| formula | system | theory | remark | summed Bader partial charge of the atoms supplied by the gas (transition state) [e] | total Bader charge of the gas-derived atoms in the adsorbed product state [e] |
|---|---|---|---|---|---|
| amorphous SiO<sub>2</sub> slab carrying 4.1 F atoms per nm² of surface | etch step (*O)3SiF + FNO(g) → (*O)2SiF2 + *ONO (FNO breaking the Si-O back bond), cleavage of the 1.64 Å bond of the Si initially coordinated by F at 1.56 Å and O at 1.61, 1.62 and 1.64 Å, cell area 1.45 nm² | r2SCAN+rVV10 | one patch of a glass that a learned potential made; one site of one small amorphous model; the surface is metastable, as it has a lower form; charges from the smooth valence density | -0.28 | -0.58 |